DFT results

rev-vdW-DF2//r2SCAN+rVV10 gives the reaction [C4H9S]* + MoCl5 → Cl* + [C4H9S]MoCl4 at a full inhibitor layer of butanethiol (bound by BuSH → C4H9S* + ½ H2; 5.6 per nm²), less one molecule per cell, on bare copper(110) (supercell area of 1.08 nm²) (remark: not checked against measurements) a reaction energy (from the separated reactants to the separated products) of -0.09 eV.